Calculated properties

MgPd5Cd2 in I4/mmm, on the lattice of MgPd5Zn2 by PET-MAD-S 1.6 (machine-learned potential) -> shear modulus (Hill average) 53.18 GPa, Young's modulus (Hill average) 146.5 GPa, elastic constant C11 271.7 GPa, elastic constant C12 123.1 GPa, elastic constant C13 196.1 GPa, elastic constant C33 223.6 GPa
TaNiGa in P-62m, -2% biaxial strain in the (0001) plane by DFT-r2SCAN -> lattice constant a 6.168 Å, lattice constant c 3.783 Å, density 12.37 g/cm³, mean distance to the nearest neighbour 2.439 Å, shortest distance from Ga to its first shell of neighbours 2.349 Å, longest distance from Ga to its first shell of neighbours 2.446 Å
PbBi3O7 in C2221 by optB88-vdW (remark: doubtful: the average over energy may be far from the value at the Fermi level itself, and can even change the other way) -> density of states within about 0.4 eV of the Fermi level 0.308 states/eV per atom
SiH3BrClF in Pnma by r2SCAN+D3(BJ) -> volume 18 Å³ per atom
Zr4Ir2Co in R-3m, +1% biaxial strain in the (0001) plane by DFT-PBEsol -> lattice constant a 4.580 Å, lattice constant c 21.81 Å, density 10.16 g/cm³, mean distance to the nearest neighbour 2.740 Å, shortest distance from Ir to its first shell of neighbours 2.736 Å, longest distance from Ir to its first shell of neighbours 2.816 Å
Pd3TaTeSe7 in Pm, +1.2% uniaxial strain along [001] by DFT (LDA) -> density of states within about 0.4 eV of the Fermi level 0.404 states/eV per atom
Sn3Ge5S8 in Cm, Cm order with 38% unlike pairs by DFT-PBEsol -> energy of formation -0.4 eV per atom
KGaGeO4 in I-4 by DFT-r2SCAN -> volume 16 Å³ per atom